Calculated properties

Hg2Ge2PAs3 (C2), C2 order with 42% unlike pairs by LDA (remark: doubtful: it includes the strain energy of another functional's geometry) -> formation energy 0.01 eV per atom
TiSnPtSe6 (P3m1, no. 156) by rev-vdW-DF2 -> formation energy -0.60 eV per atom
Ag3PO4 (I-42m, no. 121) by SevenNet-0 (machine-learned potential) -> formation energy -1.10 eV per atom [experimental value: Ag3PO4 (P-43n): formation enthalpy -1005 kJ/mol (298 K)]
Hf3Co2V2Si5 (Pmm2, no. 25) by PBEsol -> formation energy -0.30 eV per atom
SnSi4Ge4C (Cm, no. 8) by HSE06 -> formation energy 0.23 eV per atom
NbVN2 (Fdd2) by r2SCAN -> formation energy -1.33 eV per atom
TaW6Cu (P4/mmm) by HSE06 -> formation energy 0.23 eV per atom
Ca3Au2Zn2Sb4 (P-3m1, no. 164) by HSE06 (remark: doubtful: it includes the strain energy of another functional's geometry) -> formation energy -0.73 eV per atom